Simulation summary

r²SCAN gives K2CuF2Br2 (C2/m) (remark: without LO-TO splitting) a maximum zone-center phonon frequency (no LO-TO splitting) of 533 cm-1. GGA-PBEsol gives TaVNbRu (P4mm) (remark: without LO-TO splitting) a maximum zone-center phonon frequency (no LO-TO splitting) of 279 cm-1. PET-OMat-S (machine-learned potential) gives MgZn4SeTe4 (No. 44) (remark: without LO-TO splitting) a maximum zone-center phonon frequency (no LO-TO splitting) of 292 cm-1. HSE06 predicts that HfPd3 (No. 221) (remark: without LO-TO splitting) has a maximum zone-center phonon frequency (no LO-TO splitting) of 202 cm-1. AM05 predicts that Ca2AuCu (Fm-3m) (remark: without LO-TO splitting) has a maximum zone-center phonon frequency (no LO-TO splitting) of 210 cm-1. r²SCAN gives Hf2TiN2 (R-3m) (+1.12% shear strain between [0001] and [1-100]) (remark: without LO-TO splitting) a maximum zone-center phonon frequency (no LO-TO splitting) of 516 cm-1. MACE-MPA-0 (machine-learned potential) gives Ba2SrRuO6 (No. 148) (remark: not the ground state; without LO-TO splitting) a maximum zone-center phonon frequency (no LO-TO splitting) of 685 cm-1. GGA-PBEsol gives MnPd2 (No. 71) (remark: not the ground state; without LO-TO splitting) a maximum zone-center phonon frequency (no LO-TO splitting) of 212 cm-1.